DFT results

AuPtTe<sub>4</sub> in C2/m | r2SCAN+rVV10 | absorptive part of the interband relative permittivity at 0.5 eV 94 | absorptive part of the interband relative permittivity at 0.75 eV 78 | absorptive part of the interband relative permittivity at 1 eV 59 | absorptive part of the interband relative permittivity at 1.25 eV 51 | absorptive part of the interband relative permittivity at 1.5 eV 38 | absorptive part of the interband relative permittivity at 2 eV 22
Pd<sub>2</sub>CaGe in Pnma | DFT (r2SCAN) | absorptive part of the interband relative permittivity at 0.5 eV 50 | absorptive part of the interband relative permittivity at 0.75 eV 36 | absorptive part of the interband relative permittivity at 1 eV 23 | absorptive part of the interband relative permittivity at 1.25 eV 17 | absorptive part of the interband relative permittivity at 1.5 eV 16 | absorptive part of the interband relative permittivity at 2 eV 16